First-principles data

r²SCAN run on ferroelectric orthorhombic HfO2, W incorporated on the Hf sublattice, net spin 1 μB at charge -3 and 0 μB at charge -4 (remark: such values missed their lab check) finished: free-to-bound emission linewidth at 0 K (hole capture in charge state -4) = 0.40 eV